Computed values

TmAu3 (I4/mmm) was studied in DFT (PBE) (remark: 4f moments left out), where its magnetic moment per atom equals 0.00 μ_B/atom. Within DFT-LDA, CaMnTc2O6 (R3) (compare: mixture) is found to have a volume in the local-density approximation of 10.75 Å^3/atom, a LDA-calculated formation enthalpy ΔH_f at 0 K of -1.952 eV/atom and a largest magnetic moment on any atom from DFT-LDA of 3.73 μ_B.